Computed values

According to optB86b-vdW, full-Heusler Ba₂AuSb has a volume of 34.1 Å³/atom.

According to PBEsol, AlRhPdZn (F-43m) has a lowest optical-branch frequency at the BZ center (negative for an imaginary mode) of 166.0 cm-1.

At the PBEsol+DMFT level, VPd₃Se₄ (P4̄3m) (fixed VNi₃Se₄ cell) shows a maximum long-time d-shell magnetic moment in the paramagnetic phase of 0.306 μ_B, a largest instantaneous d-shell moment m_inst of 1.875 μ_B and a QP mass enhancement of 1.122.

At the PBEsol level, ZrPt (Pmma) shows a lowest optical-branch frequency at the BZ center (negative for an imaginary mode) of 57.78 cm-1.

According to PBEsol, Cs₂AgCuTe₂ (Amm2) has a volume of 34.4 Å³/atom.

At the HSE06 level, CdBiO₂Cl (P2₁/m) shows a calculated VBM–CBM gap of 4.13 eV.

According to HSE06, SrPb3Se4 (Cmmm) has a heat of formation of -1.01 eV atom⁻¹.

At the PBEsol level, RbCsSc2Se4 (P-6m2) (on the lattice of RbCsSc2S4) shows a lowest optical-branch frequency at the BZ center (negative for an imaginary mode) of 55.28 cm-1, a mean high-frequency relative permittivity of 7.464, a mean long-wavelength refractive index of 2.732 and a linear birefringence (e-ray index minus o-ray index) of -0.363.

According to HSE06+D3, 3R-molybdenum(IV) sulfide (R3m) (shear strain of +2.4% between the [11̄00] and [0001] directions) has a nearest-neighbor distance averaged over all atoms of 2.380 angstrom, a min. S–1NN distance of 2.380 angstrom and a first-shell S bond distance (max.) of 2.382 angstrom.

According to r2SCAN, HfNb₅Pd₂ (Immm) has an a-axis lattice constant of 3.534 angstrom, a b-axis length of 4.412 angstrom, a lattice parameter c of 18.00 angstrom, a density of 10.12 g/cm³, a nearest-neighbor distance averaged over all atoms of 2.772 angstrom and a min. Pd–1NN distance of 2.738 angstrom.

At the PBEsol+D3 level, InPS₃Se (P1) (uniaxially strained by +1.5% along [001]) shows a calculated E_g^dir of 2.159 eV.

According to PBEsol, BaCa₂I₅Br (Cm) has a VRH shear modulus G of 5.71 GPa, a modulus of elasticity (Hill average) of 15.19 GPa, a max. Γ phonon freq. (computed cell) of 194.8 cm-1, an E_mix (ref. BaCa₂Br₆ and BaCa₂I₆, both P3̄1m) of 0.767 meV atom⁻¹, a VRH Poisson's ratio of 0.332 and a speed of sound (longitudinal, polycrystalline) of 2.360 km s⁻¹.